Simulation summary

With r2SCAN meta-GGA, we obtain for a Ga atom (neighbours O at 1.80, 1.83 and 1.90 Å; H at 1.64 Å; nearest metal Zn at 3.07 Å; 1.64 Å from the defect) at an O vacancy holding two H (charge +2; as one H on metal and a hydroxyl; the missing O was bonded to 2 Ga and 1 Zn; nearest metals Ga at 1.8 Å, Zn at 1.9 Å, Ga at 2.4 Å, In at 2.8 Å and Zn at 3.6 Å) in amorphous InGaZnO4 (cooled at 270 K/ps) (remark: not checked against measurements; a learned potential made the glass; includes a lasting rearrangement of the glass; without the cell's charged background, about 0.2 eV higher per unit of positive charge; with the core hole its sign may differ) an initial-state Ga 1s core-level shift (CLS) from the mean Ga binding energy in the defect-free film of 0.40 eV and a Ga 1s binding energy shift in the initial-state approximation, relative to the same atom without the defect of -0.08 eV.